Calculated properties

* perovskite bismuth indate in Pna21: HSE06+D3 calculated band gap 4.20 eV
* MoBr3 in P63/mcm, element: Mo: PBEsol+U+V mean U by linear response 3.60 eV, mean V to the ligands by linear response 0.31 eV, d share of the valence-band top by PBEsol+U+V 30 %
* tetragonal SCl4F2 in I-4: r2SCAN+D4 density 2.10 g/cm³, energy above competing phases 210 meV/atom
* filled skutterudite ThFe4P12, gap: HSE06, wavelength: 589, thickness: 500: r2SCAN with independent particles and HSE06's gap, where absorption reaches 1 per μm (remark: by direct transitions alone, 1.00 eV above the indirect gap) photon energy at which absorption reaches 1 per μm 2.08 eV
* tetragonal La2PbSb4 in P-4m2: r2SCAN+rVV10 volume 32.4 Å³ per atom
* orthorhombic CuCoSe2Br4 in Fdd2: r2SCAN+rVV10 net moment 0.00 μB per atom
* hexagonal bismuth triiodide in P63/mcm: r2SCAN+rVV10 energy of formation -0.47 eV per atom [measured: BiI3 (R-3): formation enthalpy -151 kJ/mol (298 K)]
* hexagonal CsSb4O6I in P6/mmm: HSE06 calculated least direct gap 3.62 eV
* orthorhombic CaOsSb in Pnma: r²SCAN net moment 0.00 μB per atom
* tetragonal dibarium ferrite in I4/mmm, element: Fe: PBEsol+U+V (U and V by linear response) largest moment of an atom by PBEsol+U+V 3.58 μB
* cinnabar HgTe in P3121, start: r²SCAN: G₀W₀@r2SCAN least direct gap by G0W0 from r2SCAN 1.21 eV, excess of the least direct gap over the band gap by G0W0 from r2SCAN 0.23 eV [measured: HgTe (zincblende, F-43m): band gap 0.0 eV (298 K, zero-gap, direct)]
* tetragonal Na6PbO5 in I4mm: HSE06 calculated least direct gap 2.79 eV, density 4.30 g/cm³, energy above competing phases -6 meV/atom
* orthorhombic Ti2NbSi6 in Fddd: r²SCAN net moment 0.00 μB per atom
* Na2BiO2Cl in P-1: HSE06+D3 calculated least direct gap 3.12 eV, density 5.17 g/cm³
* monoclinic FeS2O6F2 in C2: r2SCAN+U largest atomic moment 3.51 μB, magnetisation 0.00 T, lead of parallel spins over the best other order -2 meV per magnetic atom
* orthorhombic Cs3Co2(ClO4)Cl6 in Amm2: r2SCAN+U+rVV10 largest atomic moment 2.66 μB, magnetisation 0.00 T, lead of parallel spins over the best other order -4 meV per magnetic atom